DFT results

GLLB-SC run on C10H14O4Pt [P-1] (remark: doubtful) finished: direction-averaged hole mass mh (harmonic mean) = 2.719 m_0
PET-OMAD-S (machine-learned potential) run on TlSnSbBr6 [P312] finished: mean atomic volume = 36.7 Å3/atom
DFT (PBEsol) run on Sn2S3 [C2/m] finished: near-Fermi-level density of states (DOS, window half-width ≈ 0.2 eV) = 0.442 states/eV per atom
HSE06 hybrid DFT run on Ag2Cr2O7 [C2/m] finished: calculated Eg (direct) = 1.973 eV
r2SCAN meta-GGA run on Mg2CdZnO4 [P3m1], +1.2% biaxial strain in the (0001) plane (remark: doubtful) finished: mean electronic dielectric constant ε∞ = 3.773, orientationally averaged refractive index in the long-wavelength limit = 1.942
SevenNet-l3i5 (machine-learned potential) run on NiAl2Cu3 [Pmmm] finished: Hill shear modulus = 33.22 GPa, E_VRH = 92.17 GPa, isotropic Poisson ratio (VRH) = 0.388, longitudinal sound velocity vl (polycrystalline) = 5.154 km/s, S-wave velocity of the polycrystalline material = 2.209 km/s, θD from the mean sound velocity = 321.7 K
DFT (PBEsol) run on CsK2AsO4 [I-42m] finished: Hill shear modulus = 9.90 GPa, E_VRH = 27.10 GPa, c11 = 70.75 GPa, c12 = 18.00 GPa, c13 = 26.78 GPa
DFT (PBEsol) run on anti-CdCl2-type Cs2O, +3% biaxial strain parallel to (0001), zero out-of-plane strain (remark: without LO-TO splitting) finished: highest optical phonon frequency at Γ = 267 cm^-1
r2SCAN meta-GGA run on NbSe2Cl2, sheet, +2% uniaxial strain in its plane, at right angles to a shortest lattice vector, other dimensions held finished: effective mass of electrons = 1.48 m_0
DFT (PBEsol) run on Hg3Be2S5 [R3m] (remark: doubtful: the gap is so narrow that the bands may be crossed or inverted) finished: calculated band gap Eg = 0.12 eV
r2SCAN+rVV10 run on TiMnSe4 [C2/m] finished: formation enthalpy = -0.98 eV/atom
DFT (PBEsol) run on RuFeP2 [P21/m], under biaxial strain of +0.5% in the (001) plane finished: magnetization M = 0.06 μB per atom
r2SCAN meta-GGA run on SrLa2Pd9 [R-3m], at p = 4 GPa finished: ΔV/V = -3.119 %
r2SCAN meta-GGA run on WCrPt6 [Pmm2] finished: mass per unit volume = 19.36 g/cc, mean nearest-neighbour distance = 2.743 Å, a-axis lattice constant = 4.529 Å, unit cell dimension b = 5.530 Å, c lattice constant = 4.817 Å, ⟨dNN⟩ (Pt site, 12-fold coordination) = 2.774 Å
GW (G0W0@HSE06) run on Sr3ZrTi2O9 [P-3m1] finished: calculated band gap Eg = 4.26 eV
HSE06 hybrid DFT run on Sc2SnS4 [Cmcm] finished: calculated Eg (direct) = 1.839 eV
PET-OMat-S (machine-learned potential) run on PbMn2F6 [P-31m] (remark: without LO-TO splitting) finished: highest optical phonon frequency at Γ = 399 cm^-1
PET-OMat-S (machine-learned potential) run on Ni6In [R-3] (remark: without LO-TO splitting) finished: highest optical phonon frequency at Γ = 263 cm^-1
DFT (PBEsol) run on LiSbO3 [R-3c] finished: B0 = 153 GPa
r2SCAN+D3(BJ)-ATM+SOC run on Hf5Ir [C2/m] finished: mean atomic volume = 20.3 Å3/atom
r2SCAN meta-GGA run on ZrNb2MoC4 [R-3m] finished: a-axis lattice constant = 3.189 Å, c lattice constant = 31.13 Å, mass per unit volume = 7.652 g/cc, mean nearest-neighbour distance = 2.239 Å
HSE06 hybrid DFT run on SrO [P63/mmc], +1% biaxial strain in the (11-20) plane finished: out-of-plane strain normal to (11-20) = -0.582 %
DFT (PBEsol) run on InBiTe [Pnma] finished: mean atomic volume = 33.2 Å3/atom
HSE06 hybrid DFT run on Mg3MoN3 [Cmcm], -0.8% biaxial strain in the (001) plane finished: calculated band gap Eg = 0.00 eV